Computed values

Task: estimate the DFT (r2SCAN) result for Na at the Σ5 (210)[001] symmetric tilt grain boundary in bcc Mo (one solute atom per 0.89 nm²) (remark: only its sign was checked against measurements).
Answer: Rice-Wang strengthening energy per solute atom (positive = strengthening, negative = embrittling), solute left at its as-cleaved site -1.92 eV and change in the Griffith work of interfacial separation due to the solute (solute left at the site where cleavage finds it) -0.35 J/m^2